HSE06 ΔSCF on r2SCAN+rVV10 geometries run on low-cristobalite SiO2 (101) facet terminated by single silanols at 4.9/nm², C atom (bonded to 3 H and C; one of 6 alike) of intact adsorbed Al(OiPr)3, adsorbed at an areal density of 0.61/nm² (remark: its lab check passed, but had no case like this) finished: core-level C 1s binding energy (from the vacuum level of the adsorbate-free surface, calibrated to one measured line) = 289.80 eV
r2SCAN ΔSCF on r2SCAN+rVV10 geometries run on a-HfO2 functionalized with OH at 6.7 groups/nm², C atom (in CH3; bonded to 3 H, and to O of the surface) of reacted CH2 (turned into CH3 (with H from the slab, on O)), adsorbed at an areal density of 0.84/nm² (remark: its lab check passed, but had no case like this; one small patch, and a learned potential made the glass; other products may be lower) finished: core-level C 1s binding energy (from the vacuum level of the adsorbate-free surface, calibrated to one measured line) = 290.54 eV